Compound, Space group, Functional, Remark, Formation energy referenced to the Fm-3m phases of Fr2AgBiCl6 and Fr2AgBiBr6 [meV atom⁻¹]
BiAgFr2Br3Cl3, Fmm2, PBE0-1/3, doubtful: it includes the strain energy of another functional's geometry, 3.900